Formula & Case & Functional & Remark & Quadrupole coupling C_Q of ¹¹⁵In [MHz] \\
\hline
a-InGaZnO4 at a low density of 4.75 g/cm³ & In atom (bonded to 6 O; 4.00 Å from the defect) at an O vacancy holding one H (charge -1; as H on metal; the missing O was bonded to 1 In, 1 Ga and 2 Zn; nearest metals Zn at 1.7 Å, Ga at 2.0 Å, Zn at 2.3 Å, In at 2.5 Å and Zn at 3.2 Å) & LAK on r2SCAN geometries & such values missed their lab check, which had only other elements; a learned potential made the glass; it may ionize in a larger cell; metals trap two of the electrons, and in HSE06 such forms are almost never as stable as charge +1 & -202 \\